formula & case & method & remark & peak cross-section of the O K-edge absorption (1st of 4 peaks) [Mb] & peak cross-section of the O K-edge absorption (2nd of 4 peaks) [Mb] & peak cross-section of the O K-edge absorption (3rd of 4 peaks) [Mb] & peak cross-section of the O K-edge absorption (4th of 4 peaks) [Mb] \\
\hline
amorphous InGaO_x (In/Ga = 1/2) & O atom (neighbours Ga at 1.85 Å (which has 4 O), Ga at 1.92 Å (4 O), Ga at 1.94 Å (5 O)), no defects, quench #6, broadening = 1 eV, energy calibrated to expt. ZnO peak & r2SCAN with a full core hole & not checked against measurements; a learned potential made the glass & 1.08 & 1.16 & 0.61 & 0.43 \\